Calculations on Ga2Al2P3Sb (space group C2, monoclinic) with PET-OMAD-S (machine-learned potential) (remark: without LO-TO splitting) yield an ω_max(Γ) of 426 1/cm. With r2SCAN meta-GGA, we obtain for K2NaLiZn2Se4 (space group C222, orthorhombic) an average volume per atom of 25 Å3/atom.